Simulation summary

[r²SCAN on r²SCAN+rVV10 geometries] amorphous SiO2 with 4.1 Si-CH3 per nm², reacted O2 (turned into CH3O2 (with CH3 from the slab, on Si)), coverage 0.69 per nm² (remark: one small patch, and a learned potential made the glass; other products may be lower): shift of the vacuum level by the adsorbate (relative to the adsorbate-free surface) = -0.04 eV